Calculated properties

formula & system & method & remark & result \\
\hline
anatase-type TiO$_{2}$ with Ti-site co-doping by 4 Sc and 4 Ta per 8 formula units & minimum-energy configuration among those examined, at zero applied stress & DFT (PBEsol) & the same calculation in r2SCAN+rVV10 missed its lab check; these methods wrongly put other TiO2 phases below rutile & relative energy (rutile = 0) -26.6 meV per formula unit \\
CH2 adsorbed on bare Ir(111) & coverage 0.98 per nm², intact & RPBE & at best metastable, as a reacted form is lower in r2SCAN+rVV10 & shortest C-Ir bond length between adsorbate and surface 2.08 angstrom \\
amorphous InGaZnO4 of low density (5.53 g/cm³) & 24 In atoms, defect-free, quenched sample 7 & r2SCAN meta-GGA & not checked against measurements; a learned potential made the glass & standard deviation of per-atom In 1s binding-energy shifts in the initial-state approximation 0.26 eV; most negative initial-state In 1s XPS chemical shift from the mean binding energy -0.48 eV; highest In 1s binding energy shift from the atoms' average in the initial-state approximation 0.47 eV \\
amorphous SiO$_{2}$ surface with an OH density of 4.1 nm⁻² & reaction OH* + imidazole → N2C3H3* + H2O, 1.45 nm² of surface per supercell & HSE06-D3(BJ)//r²SCAN+rVV10 & not checked against measurements; one patch of a glass that a learned potential made; the reference surface relaxed to a lower form; the slab has a lower form & ΔE$_{r}$ for forming the adsorbed products from the non-interacting reactants 0.52 eV; E(separated products) − E(separated reactants) 0.74 eV; annealed-surface reaction energy, separated reactants to separated products 0.52 eV; reaction energy for desorption of the gaseous product 0.22 eV \\